Formula, System, Theory, Remark, Result
the gas-phase reaction Al(Me-amd)I2 → Al(CH3NC(CH3)NCH2)I2 + H, "Me-amd: N,N'-dimethylacetamidinate", ωB97M-V//PBE0-D3(BJ), not checked against measurements, reaction enthalpy at 298 K 372.5 kJ/mol
the gas-phase reaction AlH(CH3)F → AlF + CH4, -, r²SCAN-D4//PBE0-D3(BJ), not checked against measurements, reaction enthalpy at 298 K 68.4 kJ/mol
gas-phase reaction GaCl2(NEt2) → GaCl2(NHEt) + C2H4, -, PBE0-D3(BJ), not checked against measurements, reaction enthalpy at 298 K 89.2 kJ/mol; ΔS of reaction at T = 298 K and p = 1 bar 173 J/(mol K)
the gas-phase reaction Ge(OiPr)2 → Ge(OH)(OiPr) + propene, -, PBE0-D3(BJ), not checked against measurements, reaction enthalpy at 298 K 68.0 kJ/mol; ΔS of reaction at T = 298 K and p = 1 bar 176 J/(mol K)
the gas-phase reaction GaMe2(OEt) → GaMe2(OH) + C2H4, -, ωB97M-V//PBE0-D3(BJ), not checked against measurements, reaction enthalpy at 298 K 53.5 kJ/mol; Gibbs free energy change of the reaction at 298 K and 1 bar 7 kJ/mol; Gibbs free energy change of the reaction at 500 K and 1 bar -27 kJ/mol; Gibbs free energy change of the reaction at 700 K and 1 bar -61 kJ/mol
gas-phase reaction Y(NEtMe)3 + NH3 → Y(NH2)(NEtMe)2 + HNEtMe, -, CCSD(T)//PBE0-D3(BJ), not checked against measurements, reaction enthalpy at 298 K 0.7 kJ/mol
gas-phase reaction MoOI2 → MoI2 + O, -, CCSD(T)//PBE0-D3(BJ), not checked against measurements, reaction enthalpy at 298 K 645.5 kJ/mol
gas-phase reaction CuI + N2H4 → Cu(NH2NH) + HI, -, PW6B95-D3(BJ)//ωB97X-D3(BJ), the same calculation in ωB97M-V missed its lab check on transition metals' reaction enthalpies, enthalpy of reaction at 298 K 185.9 kJ/mol
gas-phase reaction Si(CH3)3(N(CH3)2) + Si(O)(OSiH3)3 → Si(CH2)(CH3)2(N(CH3)2) + Si(OH)(OSiH3)3, "second reactant: a molecular model of a non-bridging oxygen, which is an Si-O radical; surface modeled: silica", r²SCAN-D4//ωB97X-D3(BJ), not checked against measurements, enthalpy of reaction at 298 K -87.4 kJ/mol
gas-phase reaction Mo(O)HF2 → MoOF + HF, -, PBE0-D3(BJ), not checked against measurements, reaction enthalpy at 298 K 223.6 kJ/mol; ΔS of reaction at T = 298 K and p = 1 bar 142 J/(mol K)
the gas-phase reaction SiH3CH3 → CH3 + SiH3, -, ωB97M-V//PBE0-D3(BJ) in PySCF, not checked against measurements, reaction enthalpy at 298 K 377.2 kJ/mol
gas-phase abstraction Pt(MeCp)(CH3)3 + Cl → Pt(MeCp)(CH2)(CH3)2 + HCl, -, PBE0-D3(BJ)//ωB97X-D3(BJ), the same calculation in ωB97M-V missed its lab check on transition metals' reaction enthalpies, enthalpy of reaction at 298 K -20.8 kJ/mol
gas-phase reaction RhCl3 + N2H4 → Rh(NH2NH)Cl2 + HCl, -, PW6B95-D3(BJ)//ωB97X-D3(BJ), the same calculation in ωB97M-V missed its lab check on transition metals' reaction enthalpies; a ground state's spin is unsure, enthalpy of reaction at 298 K -98.2 kJ/mol
gas-phase reaction PCl3 + HF → PFCl2 + HCl, -, CCSD(T)//PBE0-D3(BJ), -, reaction enthalpy at 298 K -31.8 kJ/mol
the gas-phase protolysis BBr3 + CH3OH → BBr2OCH3 + HBr, -, CCSD(T)//ωB97X-D3(BJ), -, enthalpy of reaction at 298 K -79.8 kJ/mol
the gas-phase ligand exchange Si(OCH3)4 + AlH3 → SiH(OCH3)3 + AlH2(CH3O), -, CCSD(T)//ωB97X-D3(BJ), not checked against measurements, enthalpy of reaction at 298 K -15.5 kJ/mol